Relaxed structures from a DFT study of Mn substituting for Si at the (114)[1-10] symmetric tilt grain boundary in C11b MoSi2

They can include metastable forms and reference structures, such as a clean host or a free molecule. Learned potentials proposed many of the starting structures, and made any amorphous part.

A periodic cell (MnMo48Si95, net moment 4.4 μB), relaxed in r2SCAN with the first 24 atoms held:
144
Lattice="6.792 -5.9819 0 6.792 5.9819 0 0 0 24.0344" pbc="T T T"
Si 7.597 -3.349 0.242
Si 5.333 2.633 0.242
Si 9.861 2.633 0.242
Mo 2.32 -0.952 0.492
Mo 6.848 -0.952 0.492
Mo 11.376 -0.952 0.492
Si 2.655 1.518 0.981
Si 7.183 1.518 0.981
Si 11.711 1.518 0.981
Si 4.716 -1.73 1.651
Si 9.244 -1.73 1.651
Si 6.98 4.252 1.651
Si 2.054 0.121 22.04
Si 6.582 0.121 22.04
Si 11.11 0.121 22.04
Si 6.552 -2.538 22.349
Si 4.288 3.444 22.349
Si 8.816 3.444 22.349
Mo 6.556 -5.119 22.925
Mo 4.292 0.863 22.925
Mo 8.82 0.863 22.925
Si 4.53 -1.563 23.307
Si 9.058 -1.563 23.307
Si 6.794 4.419 23.307
Mo 7.042 -5.205 2.06
Mo 4.778 0.777 2.06
Mo 9.306 0.777 2.06
Si 6.968 -2.639 2.557
Si 4.704 3.343 2.557
Si 9.232 3.342 2.557
Si 2.486 -0.055 3.006
Si 7.014 -0.055 3.007
Si 11.541 -0.054 3.007
Mo 4.737 -3.481 3.51
Mo 9.265 -3.481 3.51
Mo 7.001 2.501 3.51
Si 4.743 -0.909 4.05
Si 7.007 5.073 4.049
Si 9.271 -0.908 4.051
Si 7.001 -4.34 4.488
Si 4.738 1.642 4.488
Si 9.265 1.642 4.489
Mo 2.484 -1.78 4.988
Mo 7.011 -1.779 4.989
Mo 11.54 -1.779 4.989
Si 2.479 0.776 5.5
Si 7.007 0.777 5.504
Si 11.535 0.776 5.504
Si 4.745 -2.634 5.972
Si 9.273 -2.633 5.971
Si 7.009 3.348 5.972
Mo 0.218 -0.068 6.465
Mo 4.747 -0.068 6.466
Mo 9.274 -0.066 6.468
Si 7.01 -3.48 6.998
Si 4.747 2.503 6.998
Si 9.275 2.501 7.002
Si 2.482 -0.913 7.466
Si 7.01 -0.913 7.471
Si 11.538 -0.91 7.47
Mo 2.481 1.628 7.947
Mo 7.008 1.63 7.962
Mo 11.537 1.631 7.96
Si 4.745 -1.762 8.472
Si 9.273 -1.759 8.473
Si 7.01 4.218 8.467
Si 7.014 -5.213 8.905
Si 4.751 0.769 8.904
Si 9.28 0.769 8.914
Mo 7.002 -2.65 9.406
Mo 4.736 3.336 9.401
Mo 9.264 3.332 9.407
Si 2.484 -0.137 10
Si 7.012 -0.131 10.018
Si 11.533 -0.137 10.021
Si 4.783 -3.463 10.331
Si 9.31 -3.476 10.316
Si 7.037 2.526 10.338
Mo 4.78 -0.877 10.902
Mo 9.299 -0.882 10.91
Mo 7.037 5.095 10.891
Si 6.795 -4.446 11.291
Si 4.54 1.549 11.28
Si 9.057 1.546 11.295
Si 3.725 -2.647 12.249
Si 8.247 -2.686 12.253
Si 5.968 3.358 12.26
Mo 2.272 0.881 12.409
Mo 11.277 0.936 12.504
Mo 6.736 0.956 12.502
Si 10.887 -1.55 13.034
Si 1.867 -1.534 13.006
Si 6.427 -1.507 13.01
Si 6.625 -4.24 13.674
Si 4.327 1.729 13.664
Si 8.866 1.741 13.673
Mo 4.281 -0.793 14.055
Mo 8.797 -0.725 14.055
Mo 6.538 5.199 14.067
Mn 8.892 -3.395 14.515
Si 4.353 -3.351 14.575
Si 6.616 2.635 14.576
Si 2.043 0.054 15.01
Si 6.561 0.055 15.036
Si 11.107 0.055 15.033
Mo 6.54 -2.482 15.547
Mo 8.852 3.483 15.531
Mo 4.374 3.493 15.561
Si 6.605 -5.057 16.061
Si 4.288 0.927 16.058
Si 8.845 0.895 16.069
Si 8.847 -1.684 16.459
Si 4.322 -1.642 16.509
Si 6.587 4.345 16.508
Mo 6.58 1.775 17.014
Mo 11.102 1.774 17.014
Mo 2.048 1.756 17.07
Si 2.054 -0.784 17.523
Si 6.584 -0.782 17.519
Si 11.109 -0.784 17.521
Si 6.58 -3.351 17.998
Si 4.317 2.632 17.999
Si 8.844 2.626 17.99
Mo 4.318 0.059 18.493
Mo 8.845 0.052 18.484
Mo 13.37 0.06 18.496
Si 4.315 -2.51 19.019
Si 8.844 -2.511 19.02
Si 6.581 3.472 19.02
Si 2.052 0.904 19.492
Si 6.581 0.901 19.487
Si 11.108 0.901 19.488
Mo 2.056 -1.643 19.987
Mo 6.583 -1.638 19.989
Mo 11.112 -1.638 19.991
Si 6.583 -4.232 20.489
Si 4.319 1.75 20.489
Si 8.848 1.747 20.486
Si 4.313 -0.781 20.927
Si 8.842 -0.782 20.927
Si 6.578 5.202 20.927
Mo 4.328 -3.348 21.432
Mo 8.856 -3.348 21.438
Mo 6.594 2.634 21.432

A slab (MnMo48Si95, net moment 4.7 μB), relaxed in r2SCAN with the first 24 atoms held:
144
Lattice="6.792 -5.9819 0 6.792 5.9819 0 0 0 35.92" pbc="T T F"
Si 2.052 0.13 16.226
Si 6.58 0.13 16.226
Si 11.108 0.13 16.226
Si 6.548 -2.53 16.537
Si 4.284 3.452 16.537
Si 8.812 3.452 16.537
Mo 6.553 -5.111 17.121
Mo 4.289 0.871 17.121
Mo 8.817 0.871 17.121
Si 4.532 -1.551 17.494
Si 9.06 -1.551 17.494
Si 6.796 4.431 17.494
Si 7.612 -3.339 18.455
Si 5.348 2.643 18.455
Si 9.876 2.643 18.455
Mo 2.321 -0.945 18.718
Mo 6.849 -0.945 18.718
Mo 11.377 -0.945 18.718
Si 2.659 1.523 19.21
Si 7.187 1.523 19.21
Si 11.715 1.523 19.21
Si 4.719 -1.729 19.872
Si 9.247 -1.729 19.872
Si 6.983 4.253 19.872
Si 4.021 -2.664 6.495
Si 8.549 -2.664 6.495
Si 6.284 3.318 6.495
Mo 2.046 0.941 6.883
Mo 6.574 0.941 6.883
Mo 11.102 0.941 6.883
Si 1.989 -1.564 7.262
Si 6.517 -1.564 7.261
Si 11.044 -1.564 7.261
Si 6.567 -4.23 7.659
Si 4.303 1.751 7.659
Si 8.831 1.751 7.659
Mo 4.311 -0.801 8.266
Mo 8.839 -0.801 8.266
Mo 6.575 5.181 8.266
Si 4.335 -3.384 8.798
Si 8.863 -3.384 8.798
Si 6.599 2.598 8.798
Si 2.05 0.057 9.235
Si 6.578 0.057 9.235
Si 11.106 0.057 9.235
Mo 6.578 -2.504 9.714
Mo 4.314 3.478 9.714
Mo 8.842 3.478 9.714
Si 6.58 -5.055 10.209
Si 4.316 0.927 10.209
Si 8.844 0.927 10.209
Si 4.318 -1.641 10.687
Si 8.846 -1.641 10.687
Si 6.582 4.341 10.687
Mo 2.05 1.774 11.224
Mo 6.578 1.774 11.224
Mo 11.106 1.774 11.224
Si 2.053 -0.785 11.706
Si 6.58 -0.785 11.706
Si 11.108 -0.785 11.706
Si 6.58 -3.359 12.182
Si 4.316 2.623 12.182
Si 8.844 2.623 12.182
Mo 4.315 0.063 12.678
Mo 8.843 0.063 12.678
Mo 13.371 0.063 12.678
Si 4.314 -2.508 13.21
Si 8.842 -2.508 13.21
Si 6.578 3.474 13.21
Si 2.051 0.905 13.679
Si 6.579 0.905 13.679
Si 11.107 0.905 13.679
Mo 2.054 -1.634 14.178
Mo 6.582 -1.634 14.178
Mo 11.11 -1.634 14.178
Si 6.581 -4.227 14.678
Si 4.317 1.755 14.678
Si 8.845 1.755 14.678
Si 4.311 -0.773 15.113
Si 8.839 -0.773 15.113
Si 6.575 5.209 15.113
Mo 4.327 -3.341 15.626
Mo 8.855 -3.341 15.626
Mo 6.591 2.641 15.626
Mo 7.045 -5.199 20.282
Mo 4.783 0.783 20.282
Mo 9.31 0.783 20.283
Si 6.971 -2.633 20.782
Si 4.708 3.349 20.782
Si 9.235 3.347 20.78
Si 2.488 -0.049 21.234
Si 7.016 -0.046 21.238
Si 11.544 -0.046 21.237
Mo 4.738 -3.473 21.734
Mo 9.266 -3.475 21.728
Mo 7.003 2.509 21.734
Si 4.746 -0.901 22.275
Si 9.273 -0.904 22.272
Si 7.008 5.081 22.276
Si 7.003 -4.332 22.714
Si 4.739 1.65 22.715
Si 9.267 1.646 22.716
Mo 2.486 -1.775 23.21
Mo 7.013 -1.769 23.211
Mo 11.543 -1.77 23.212
Si 2.48 0.789 23.732
Si 7.008 0.787 23.743
Si 11.536 0.786 23.741
Si 4.749 -2.627 24.201
Si 9.275 -2.625 24.201
Si 7.009 3.355 24.203
Mo 0.212 -0.059 24.69
Mo 4.751 -0.06 24.689
Mo 9.275 -0.067 24.689
Si 7.014 -3.468 25.225
Si 4.742 2.512 25.228
Si 9.274 2.5 25.232
Si 2.48 -0.92 25.674
Si 7.013 -0.898 25.714
Si 11.534 -0.901 25.713
Mo 2.482 1.629 26.136
Mo 11.539 1.65 26.206
Mo 7.009 1.653 26.208
Si 4.759 -1.761 26.689
Si 9.272 -1.841 26.721
Si 6.998 4.223 26.693
Si 7.058 -5.179 27.145
Si 9.286 0.733 27.114
Si 4.698 0.8 27.143
Mo 7 -2.622 27.641
Mo 9.272 3.336 27.644
Mo 4.752 3.351 27.649
Si 2.481 -0.159 28.122
Si 6.995 -0.08 28.259
Si 11.552 -0.079 28.26
Si 4.712 -3.385 28.663
Si 7.015 2.606 28.675
Mn 9.253 -3.67 28.88
Mo 9.282 -0.904 29.02
Mo 4.695 -0.85 29.035
Mo 7.058 5.138 29.037
Si 9.165 1.457 29.431
Si 6.778 -4.414 29.452
Si 4.915 1.558 29.455

A slab (MnMo48Si95, net moment 3.1 μB), relaxed in r2SCAN with the first 24 atoms held:
144
Lattice="6.792 -5.9819 0 6.792 5.9819 0 0 0 35.92" pbc="T T F"
Si 2.052 0.13 16.226
Si 6.58 0.13 16.226
Si 11.108 0.13 16.226
Si 6.548 -2.53 16.537
Si 4.284 3.452 16.537
Si 8.812 3.452 16.537
Mo 6.553 -5.111 17.121
Mo 4.289 0.871 17.121
Mo 8.817 0.871 17.121
Si 4.532 -1.551 17.494
Si 9.06 -1.551 17.494
Si 6.796 4.431 17.494
Si 7.612 -3.339 18.455
Si 5.348 2.643 18.455
Si 9.876 2.643 18.455
Mo 2.321 -0.945 18.718
Mo 6.849 -0.945 18.718
Mo 11.377 -0.945 18.718
Si 2.659 1.523 19.21
Si 7.187 1.523 19.21
Si 11.715 1.523 19.21
Si 4.719 -1.729 19.872
Si 9.247 -1.729 19.872
Si 6.983 4.253 19.872
Si 4.062 -2.679 6.529
Si 6.325 3.266 6.498
Mo 2.036 0.924 6.905
Mo 6.591 0.889 6.915
Mo 11.079 0.914 6.908
Si 1.997 -1.51 7.24
Si 6.608 -1.648 7.291
Si 11.036 -1.612 7.276
Si 6.571 -4.213 7.647
Si 4.304 1.744 7.681
Si 8.829 1.742 7.653
Mo 4.34 -0.815 8.265
Mo 8.839 -0.768 8.293
Mo 6.548 5.164 8.258
Si 8.834 -3.305 8.658
Si 4.35 -3.409 8.81
Si 6.592 2.578 8.8
Si 11.106 0.04 9.25
Si 2.054 0.079 9.22
Si 6.574 0.032 9.258
Mo 6.57 -2.514 9.737
Mo 4.323 3.471 9.729
Mo 8.842 3.485 9.7
Si 6.586 -5.054 10.199
Si 4.309 0.929 10.202
Si 8.846 0.913 10.21
Si 8.845 -1.655 10.681
Si 4.317 -1.644 10.688
Si 6.578 4.337 10.685
Mo 2.051 1.773 11.211
Mo 6.585 1.767 11.228
Mo 11.101 1.77 11.23
Si 2.051 -0.787 11.7
Si 6.585 -0.793 11.711
Si 11.105 -0.79 11.708
Si 6.581 -3.365 12.184
Si 4.316 2.618 12.18
Si 8.844 2.623 12.177
Mo 4.316 0.061 12.679
Mo 8.844 0.061 12.686
Mo 13.371 0.061 12.678
Si 4.315 -2.51 13.211
Si 8.842 -2.508 13.205
Si 6.577 3.473 13.209
Si 2.051 0.909 13.667
Si 6.579 0.902 13.681
Si 11.106 0.902 13.681
Mo 2.054 -1.633 14.178
Mo 6.581 -1.637 14.184
Mo 11.111 -1.636 14.182
Si 6.582 -4.228 14.677
Si 4.316 1.754 14.677
Si 8.845 1.757 14.677
Si 4.31 -0.773 15.112
Si 8.839 -0.775 15.114
Si 6.577 5.209 15.112
Mo 4.327 -3.342 15.629
Mo 8.855 -3.342 15.626
Mo 6.591 2.641 15.628
Mo 7.046 -5.2 20.28
Mo 4.781 0.784 20.281
Mo 9.31 0.784 20.281
Si 6.971 -2.633 20.78
Si 4.708 3.349 20.784
Si 9.235 3.349 20.784
Si 2.488 -0.048 21.238
Si 7.016 -0.045 21.238
Si 11.544 -0.048 21.238
Mo 4.739 -3.475 21.73
Mo 9.266 -3.475 21.73
Mo 7.002 2.509 21.734
Si 4.745 -0.903 22.272
Si 9.272 -0.903 22.272
Si 7.009 5.08 22.28
Si 7.003 -4.336 22.709
Si 4.739 1.65 22.715
Si 9.268 1.65 22.716
Mo 2.485 -1.771 23.215
Mo 7.013 -1.77 23.205
Mo 11.542 -1.771 23.215
Si 2.478 0.788 23.739
Si 7.008 0.79 23.744
Si 11.538 0.788 23.739
Si 4.744 -2.626 24.199
Si 9.276 -2.627 24.199
Si 7.011 3.355 24.211
Mo 0.219 -0.061 24.694
Mo 4.741 -0.059 24.684
Mo 9.279 -0.059 24.684
Si 7.009 -3.496 25.192
Si 4.744 2.512 25.239
Si 9.278 2.512 25.241
Si 2.478 -0.901 25.72
Si 7.009 -0.897 25.703
Si 11.54 -0.902 25.718
Mo 2.482 1.643 26.19
Mo 11.537 1.643 26.187
Mo 7.011 1.658 26.198
Si 4.758 -1.78 26.677
Si 9.263 -1.782 26.677
Si 7.011 4.22 26.702
Si 4.732 0.764 27.115
Si 9.287 0.764 27.116
Si 7.011 -5.171 27.193
Mo 7.009 -2.636 27.562
Mo 4.739 3.338 27.663
Mo 9.285 3.336 27.666
Si 7.009 -0.066 28.31
Si 11.56 -0.051 28.297
Si 2.457 -0.049 28.302
Si 4.78 -3.432 28.654
Si 9.231 -3.439 28.659
Si 7.01 2.591 28.705
Mo 4.753 -0.921 29.033
Mo 9.265 -0.927 29.032
Mo 7.008 5.091 29.029
Si 4.878 1.461 29.433
Si 9.128 1.452 29.438
Si 6.925 -4.452 29.648
Mn 7.012 -2.069 30.194

A slab (MnMo48Si95, net moment 3.3 μB), relaxed in r2SCAN with the first 24 atoms held:
144
Lattice="6.792 -5.9819 0 6.792 5.9819 0 0 0 35.92" pbc="T T F"
Si 2.052 0.13 16.226
Si 6.58 0.13 16.226
Si 11.108 0.13 16.226
Si 6.548 -2.53 16.537
Si 4.284 3.452 16.537
Si 8.812 3.452 16.537
Mo 6.553 -5.111 17.121
Mo 4.289 0.871 17.121
Mo 8.817 0.871 17.121
Si 4.532 -1.551 17.494
Si 9.06 -1.551 17.494
Si 6.796 4.431 17.494
Si 7.612 -3.339 18.455
Si 5.348 2.643 18.455
Si 9.876 2.643 18.455
Mo 2.321 -0.945 18.718
Mo 6.849 -0.945 18.718
Mo 11.377 -0.945 18.718
Si 2.659 1.523 19.21
Si 7.187 1.523 19.21
Si 11.715 1.523 19.21
Si 4.719 -1.729 19.872
Si 9.247 -1.729 19.872
Si 6.983 4.253 19.872
Si 4.021 -2.664 6.495
Si 8.549 -2.664 6.495
Si 6.284 3.318 6.495
Mo 2.046 0.941 6.883
Mo 6.574 0.941 6.883
Mo 11.102 0.941 6.883
Si 1.988 -1.564 7.262
Si 6.516 -1.564 7.261
Si 11.044 -1.564 7.261
Si 6.566 -4.23 7.659
Si 4.302 1.751 7.659
Si 8.83 1.752 7.659
Mo 4.311 -0.801 8.266
Mo 8.839 -0.801 8.266
Mo 6.575 5.181 8.266
Si 4.335 -3.384 8.798
Si 8.862 -3.384 8.798
Si 6.599 2.598 8.798
Si 2.05 0.057 9.235
Si 6.578 0.057 9.235
Si 11.106 0.057 9.235
Mo 6.578 -2.504 9.714
Mo 4.314 3.478 9.714
Mo 8.842 3.478 9.714
Si 6.58 -5.055 10.209
Si 4.316 0.927 10.209
Si 8.844 0.927 10.209
Si 4.317 -1.641 10.687
Si 8.845 -1.641 10.687
Si 6.581 4.341 10.687
Mo 2.05 1.774 11.224
Mo 6.578 1.774 11.224
Mo 11.106 1.774 11.224
Si 2.052 -0.785 11.707
Si 6.58 -0.785 11.706
Si 11.108 -0.785 11.706
Si 6.58 -3.359 12.182
Si 4.316 2.623 12.182
Si 8.844 2.623 12.182
Mo 4.315 0.063 12.678
Mo 8.843 0.063 12.678
Mo 13.371 0.063 12.678
Si 4.314 -2.508 13.21
Si 8.842 -2.508 13.21
Si 6.578 3.474 13.21
Si 2.051 0.905 13.679
Si 6.579 0.905 13.679
Si 11.107 0.905 13.679
Mo 2.054 -1.634 14.178
Mo 6.582 -1.634 14.178
Mo 11.11 -1.634 14.178
Si 6.581 -4.227 14.678
Si 4.317 1.755 14.678
Si 8.845 1.755 14.678
Si 4.311 -0.773 15.113
Si 8.839 -0.773 15.113
Si 6.575 5.209 15.113
Mo 4.327 -3.341 15.626
Mo 8.854 -3.341 15.626
Mo 6.59 2.641 15.625
Mo 7.046 -5.198 20.276
Mo 4.782 0.782 20.282
Mo 9.31 0.783 20.282
Si 6.972 -2.634 20.784
Si 4.707 3.35 20.783
Si 9.236 3.35 20.784
Si 2.487 -0.047 21.236
Si 7.016 -0.05 21.239
Si 11.544 -0.046 21.237
Mo 4.74 -3.473 21.733
Mo 9.265 -3.473 21.73
Mo 7.002 2.504 21.729
Si 4.746 -0.904 22.275
Si 9.273 -0.904 22.276
Si 7.009 5.079 22.271
Si 7.003 -4.335 22.717
Si 4.739 1.65 22.712
Si 9.267 1.649 22.714
Mo 2.487 -1.773 23.211
Mo 7.014 -1.778 23.223
Mo 11.54 -1.771 23.208
Si 2.479 0.789 23.732
Si 7.007 0.784 23.735
Si 11.538 0.79 23.74
Si 4.749 -2.629 24.204
Si 9.274 -2.629 24.2
Si 7.012 3.352 24.198
Mo 0.218 -0.08 24.655
Mo 4.743 -0.06 24.689
Mo 9.273 -0.057 24.692
Si 4.749 2.514 25.223
Si 9.274 2.511 25.227
Si 7.012 -3.507 25.275
Si 2.447 -0.886 25.721
Si 7.008 -0.906 25.71
Si 11.565 -0.89 25.722
Mo 7.009 1.649 26.185
Mo 2.512 1.659 26.172
Mo 11.526 1.651 26.196
Si 4.733 -1.766 26.671
Si 9.28 -1.771 26.67
Si 6.998 4.205 26.698
Si 4.773 0.767 27.122
Si 9.29 0.761 27.129
Mn 7.056 -5.239 27.222
Mo 6.994 -2.567 27.657
Mo 4.722 3.336 27.653
Mo 9.277 3.322 27.66
Si 2.454 -0.129 28.263
Si 6.994 -0.055 28.277
Si 11.531 -0.112 28.257
Si 4.685 -3.381 28.644
Si 9.143 -3.404 28.619
Si 6.943 2.538 28.624
Mo 4.729 -0.885 29.028
Mo 9.264 -0.903 29.033
Mo 6.988 5.003 29.078
Si 4.311 1.476 29.415
Si 9 1.468 29.448
Si 6.549 -4.544 29.504

A slab (MnMo48Si95, net moment 4.9 μB), relaxed in r2SCAN with the first 24 atoms held:
144
Lattice="6.792 -5.9819 0 6.792 5.9819 0 0 0 35.92" pbc="T T F"
Si 2.052 0.13 16.226
Si 6.58 0.13 16.226
Si 11.108 0.13 16.226
Si 6.548 -2.53 16.537
Si 4.284 3.452 16.537
Si 8.812 3.452 16.537
Mo 6.553 -5.111 17.121
Mo 4.289 0.871 17.121
Mo 8.817 0.871 17.121
Si 4.532 -1.551 17.494
Si 9.06 -1.551 17.494
Si 6.796 4.431 17.494
Si 7.612 -3.339 18.455
Si 5.348 2.643 18.455
Si 9.876 2.643 18.455
Mo 2.321 -0.945 18.718
Mo 6.849 -0.945 18.718
Mo 11.377 -0.945 18.718
Si 2.659 1.523 19.21
Si 7.187 1.523 19.21
Si 11.715 1.523 19.21
Si 4.719 -1.729 19.872
Si 9.247 -1.729 19.872
Si 6.983 4.253 19.872
Mn 8.827 -2.53 6.215
Si 4.165 -2.698 6.491
Si 6.668 3.283 6.49
Mo 2.05 0.885 6.921
Mo 6.588 0.907 6.902
Mo 11.096 0.907 6.902
Si 2.043 -1.579 7.237
Si 6.605 -1.624 7.273
Si 11.07 -1.625 7.268
Si 6.603 -4.201 7.596
Si 4.29 1.778 7.601
Si 8.842 1.778 7.656
Mo 4.337 -0.83 8.241
Mo 6.554 5.15 8.238
Mo 8.842 -0.753 8.319
Si 8.841 -3.353 8.725
Si 4.344 -3.398 8.802
Si 6.553 2.583 8.802
Si 6.58 0.046 9.247
Si 11.104 0.048 9.246
Si 2.051 0.06 9.228
Mo 6.579 -2.509 9.717
Mo 4.313 3.474 9.716
Mo 8.842 3.486 9.715
Si 6.585 -5.055 10.198
Si 4.308 0.927 10.197
Si 8.843 0.929 10.216
Si 8.843 -1.65 10.695
Si 4.317 -1.644 10.682
Si 6.576 4.338 10.682
Mo 2.051 1.773 11.216
Mo 6.576 1.771 11.229
Mo 11.11 1.772 11.229
Si 2.051 -0.787 11.702
Si 6.58 -0.788 11.708
Si 11.105 -0.788 11.708
Si 6.582 -3.362 12.181
Si 4.314 2.619 12.181
Si 8.844 2.623 12.181
Mo 4.315 0.062 12.676
Mo 8.843 0.061 12.686
Mo 13.37 0.062 12.676
Si 4.314 -2.508 13.21
Si 8.842 -2.509 13.209
Si 6.577 3.474 13.21
Si 2.05 0.906 13.672
Si 6.578 0.903 13.681
Si 11.105 0.903 13.681
Mo 2.054 -1.634 14.18
Mo 6.581 -1.636 14.181
Mo 11.11 -1.635 14.181
Si 6.581 -4.228 14.677
Si 4.316 1.754 14.677
Si 8.845 1.756 14.678
Si 4.311 -0.773 15.112
Si 8.839 -0.775 15.116
Si 6.576 5.209 15.112
Mo 4.327 -3.342 15.629
Mo 8.854 -3.342 15.627
Mo 6.59 2.64 15.628
Mo 7.045 -5.198 20.284
Mo 4.781 0.784 20.284
Mo 9.309 0.784 20.284
Si 6.971 -2.632 20.782
Si 4.707 3.35 20.782
Si 9.235 3.35 20.782
Si 2.488 -0.047 21.236
Si 7.016 -0.047 21.236
Si 11.544 -0.047 21.236
Mo 4.738 -3.473 21.735
Mo 9.266 -3.473 21.735
Mo 7.002 2.509 21.735
Si 4.745 -0.902 22.273
Si 9.273 -0.902 22.273
Si 7.009 5.08 22.273
Si 7.003 -4.332 22.713
Si 4.739 1.65 22.713
Si 9.267 1.65 22.713
Mo 2.485 -1.769 23.215
Mo 7.013 -1.769 23.215
Mo 11.541 -1.769 23.215
Si 2.479 0.79 23.738
Si 7.007 0.79 23.738
Si 11.536 0.79 23.738
Si 4.747 -2.625 24.2
Si 9.275 -2.625 24.2
Si 7.011 3.357 24.2
Mo 0.217 -0.057 24.69
Mo 4.745 -0.057 24.69
Mo 9.273 -0.057 24.69
Si 7.012 -3.47 25.229
Si 4.748 2.512 25.229
Si 9.277 2.512 25.229
Si 2.482 -0.901 25.708
Si 7.01 -0.901 25.708
Si 11.538 -0.901 25.708
Mo 2.482 1.649 26.193
Mo 7.01 1.649 26.193
Mo 11.538 1.649 26.193
Si 4.745 -1.771 26.679
Si 9.273 -1.771 26.679
Si 7.009 4.21 26.679
Si 7.031 -5.211 27.121
Si 4.767 0.771 27.121
Si 9.295 0.771 27.121
Mo 7.006 -2.631 27.64
Mo 4.742 3.351 27.64
Mo 9.27 3.351 27.64
Si 2.47 -0.079 28.255
Si 6.998 -0.079 28.255
Si 11.526 -0.079 28.255
Si 4.682 -3.392 28.651
Si 9.21 -3.392 28.651
Si 6.946 2.59 28.651
Mo 4.742 -0.885 29.031
Mo 9.27 -0.885 29.031
Mo 7.006 5.097 29.031
Si 6.707 -4.49 29.423
Si 4.444 1.492 29.423
Si 8.972 1.492 29.423

A slab (MnMo48Si95, net moment 4.8 μB), relaxed in r2SCAN with the first 24 atoms held:
144
Lattice="6.792 -5.9819 0 6.792 5.9819 0 0 0 35.92" pbc="T T F"
Si 2.052 0.13 16.226
Si 6.58 0.13 16.226
Si 11.108 0.13 16.226
Si 6.548 -2.53 16.537
Si 4.284 3.452 16.537
Si 8.812 3.452 16.537
Mo 6.553 -5.111 17.121
Mo 4.289 0.871 17.121
Mo 8.817 0.871 17.121
Si 4.532 -1.551 17.494
Si 9.06 -1.551 17.494
Si 6.796 4.431 17.494
Si 7.612 -3.339 18.455
Si 5.348 2.643 18.455
Si 9.876 2.643 18.455
Mo 2.321 -0.945 18.718
Mo 6.849 -0.945 18.718
Mo 11.377 -0.945 18.718
Si 2.659 1.523 19.21
Si 7.187 1.523 19.21
Si 11.715 1.523 19.21
Si 4.719 -1.729 19.872
Si 9.247 -1.729 19.872
Si 6.983 4.253 19.872
Si 4.021 -2.664 6.495
Si 8.549 -2.664 6.495
Si 6.285 3.318 6.495
Mo 2.046 0.941 6.883
Mo 6.574 0.941 6.883
Mo 11.102 0.941 6.883
Si 1.989 -1.564 7.261
Si 6.517 -1.564 7.261
Si 11.045 -1.564 7.261
Si 6.567 -4.23 7.659
Si 4.303 1.751 7.659
Si 8.831 1.752 7.659
Mo 4.311 -0.801 8.266
Mo 8.839 -0.801 8.266
Mo 6.575 5.181 8.266
Si 4.335 -3.384 8.798
Si 8.863 -3.384 8.798
Si 6.599 2.598 8.798
Si 2.05 0.057 9.235
Si 6.578 0.057 9.235
Si 11.106 0.057 9.235
Mo 6.578 -2.504 9.714
Mo 4.314 3.478 9.714
Mo 8.842 3.478 9.714
Si 6.58 -5.055 10.209
Si 4.316 0.927 10.209
Si 8.844 0.927 10.209
Si 4.318 -1.641 10.687
Si 8.846 -1.641 10.687
Si 6.582 4.341 10.687
Mo 2.05 1.774 11.224
Mo 6.578 1.774 11.224
Mo 11.106 1.774 11.224
Si 2.053 -0.785 11.706
Si 6.58 -0.785 11.706
Si 11.108 -0.785 11.706
Si 6.58 -3.359 12.182
Si 4.316 2.623 12.182
Si 8.844 2.623 12.182
Mo 4.315 0.063 12.678
Mo 8.843 0.063 12.678
Mo 13.371 0.063 12.678
Si 4.314 -2.508 13.21
Si 8.842 -2.508 13.21
Si 6.578 3.474 13.21
Si 2.051 0.905 13.679
Si 6.579 0.905 13.679
Si 11.107 0.905 13.679
Mo 2.054 -1.634 14.178
Mo 6.582 -1.634 14.178
Mo 11.11 -1.634 14.178
Si 6.581 -4.227 14.678
Si 4.317 1.755 14.678
Si 8.845 1.755 14.678
Si 4.311 -0.773 15.113
Si 8.839 -0.773 15.113
Si 6.575 5.209 15.113
Mo 4.327 -3.341 15.626
Mo 8.855 -3.341 15.625
Mo 6.591 2.641 15.626
Mo 7.046 -5.199 20.282
Mo 4.782 0.783 20.282
Mo 9.31 0.784 20.281
Si 6.971 -2.634 20.78
Si 4.708 3.35 20.783
Si 9.235 3.35 20.783
Si 2.488 -0.048 21.237
Si 7.016 -0.046 21.237
Si 11.544 -0.048 21.237
Mo 4.739 -3.475 21.73
Mo 9.267 -3.475 21.73
Mo 7.002 2.509 21.732
Si 4.745 -0.904 22.272
Si 9.272 -0.904 22.271
Si 7.009 5.081 22.279
Si 7.003 -4.334 22.714
Si 4.739 1.65 22.714
Si 9.268 1.65 22.713
Mo 2.486 -1.77 23.216
Mo 7.014 -1.771 23.206
Mo 11.541 -1.771 23.217
Si 2.478 0.787 23.739
Si 7.008 0.79 23.738
Si 11.538 0.786 23.738
Si 4.748 -2.628 24.198
Si 9.273 -2.629 24.198
Si 7.01 3.355 24.205
Mo 0.218 -0.059 24.696
Mo 4.743 -0.06 24.685
Mo 9.277 -0.06 24.684
Si 7.01 -3.48 25.22
Si 4.743 2.509 25.235
Si 9.277 2.508 25.234
Si 2.474 -0.902 25.72
Si 7.009 -0.9 25.701
Si 11.544 -0.902 25.721
Mo 2.481 1.645 26.191
Mo 11.539 1.644 26.191
Mo 7.01 1.657 26.193
Si 4.748 -1.782 26.668
Si 9.272 -1.781 26.668
Si 7.01 4.214 26.687
Si 4.719 0.757 27.116
Si 9.302 0.757 27.117
Si 7.009 -5.18 27.193
Mo 7.01 -2.583 27.587
Mo 4.721 3.322 27.666
Mo 9.298 3.322 27.664
Si 2.457 -0.052 28.315
Si 7.01 -0.052 28.258
Si 11.561 -0.05 28.318
Si 4.774 -3.451 28.641
Si 9.243 -3.452 28.642
Si 7.008 2.577 28.677
Mo 4.757 -0.919 29.011
Mo 9.262 -0.919 29.012
Mo 7.009 5.045 28.993
Si 4.854 1.459 29.426
Si 9.143 1.46 29.427
Mn 7.007 -4.351 29.701
